Simulation summary

formula; space group; case; method; remark; result
orthorhombic Y3O4Br; Cmcm; -; DFT-HSE06; -; computed energy gap 5.77 eV
hexagonal UMn6Ge6; P6/mmm; -; DFT-r2SCAN; the magnetic order is undecided; total magnetic moment per atom 0.93 Bohr magnetons per atom
Ti2CrRh; P4/mmm; (201) surface; DFT-r2SCAN; -; surface energy γ 2.45 J/m²
monoclinic GeSeS; P21/c; -; the study of doping limits (r2SCAN+rVV10, against HSE06's band edges); -; "n-type dopability limit below the conduction-band minimum (CBM) -0.23 eV; Fermi-level limit for hole doping, measured upward from the top of the valence band -0.05 eV; max(n-type doping limit below CBM, p-type doping limit above VBM) -0.05 eV"